Simulation summary

rev-vdW-DF2 gives the reaction MoF* + H* → Mo* + HF* on Si-terminated tetragonal MoSi2(112) (remark: this method missed its lab check; the saddle is only one stage's, and another may be higher; DFT didn't follow the whole path; the top lies below the separated reactants or products) an activation energy relative to the separately adsorbed reactants of 2.03 eV.

r²SCAN+rVV10//rev-vdW-DF2 gives the reaction Mo(CH2CHCH2)Cp(CO)2* + O* → Mo(cyclo[CCHCHCHCH])(CH2CHCH2)(CO)2* + OH* on Mo(321) (remark: the same calculation in rev-vdW-DF2 missed its lab check; the barrier may be far too high, as the path may not begin at the reactant's lowest pose) an activation energy relative to the separately adsorbed reactants of 3.29 eV.

RPBE//rev-vdW-DF2 gives the conversion of adsorbed Ta(CH<sub>3</sub>)<sub>3</sub>Cl<sub>2</sub> and adsorbed SiCl<sub>3</sub> into adsorbed Ta(CH<sub>3</sub>)<sub>3</sub>Cl and adsorbed SiCl<sub>4</sub> on Si-terminated TaSi<sub>2</sub>(10-12) an activation energy relative to the separately adsorbed reactants of 1.58 eV.

optB88-vdW//rev-vdW-DF2 gives the reaction Rh(EtCp)(CO)2* + O* → Rh(CO)2* + cyclo[C(CH2CH3)(O)CHCHCHCH]* on Rh(111) (remark: the same calculation in rev-vdW-DF2 missed its lab check; the saddle is only one stage's, and another may be higher; DFT didn't follow the whole path) an activation energy relative to the separately adsorbed reactants of 1.84 eV.